* TaNbN in Cm, +1.5% biaxial strain in the (001) plane: PET-OMAD-S (machine-learned potential) elastic strain energy 6.233 meV per atom, avg. in-plane stress (+ = tension) 5.014 GPa